DFT results

* MgSnS2 [Pmm2, orthorhombic]: DFT-LDA (remark: doubtful: it includes the strain energy of another functional's geometry) enthalpy of formation -0.9 eV per atom
* Pb2Bi2S5 [P3m1, trigonal], ordered, space group P3m1, 21% unlike pairs: SOGGA (remark: doubtful: it includes the strain energy of another functional's geometry) enthalpy of formation -0.4 eV per atom
* Ru2CoSi [F-43m, cubic]: HSE enthalpy of formation -0.3 eV per atom
* Sr2PtAuAl12 [I4/mmm, tetragonal]: HSE enthalpy of formation -0.5 eV per atom
* W7Ni [I4/mmm]: GGA-PBEsol enthalpy of formation 0.1 eV per atom
* Y2Bi4O9 [C2/m, monoclinic]: GGA-PBEsol enthalpy of formation -2.1 eV per atom
* CdHg3Te4 [Amm2]: GGA-PBEsol enthalpy of formation -0.2 eV per atom
* Ni6ZnPb [P-6m2, hexagonal]: MACE-MPA-0 (machine-learned potential) enthalpy of formation 0.0 eV per atom